Computed values

crystal  symmetry  functional  remark  result
neon  Fm-3m  HSE06+D3  doubtful: two programs disagree under rVV10  hole effective mass (harmonic mean over directions) 5.897 m_e
CaAl2ZrO6  R32  DFT-r2SCAN  -  calculated smallest direct gap 4.266 eV
SmIr3B  Pm-3m  PBEsol+U+SOC  -  density of states within about 0.2 eV of the Fermi energy 0.522 states/eV per atom; maximum local spin moment 4.919 Bohr magnetons; magnitude of the largest atomic orbital magnetic moment 1.943 Bohr magnetons
TiVPtS6  Cm  r2SCAN+D3(BJ)  -  shortest Ti–neighbor distance in the first coordination shell 2.350 Å; maximum distance from Ti to its first-shell neighbors 2.522 Å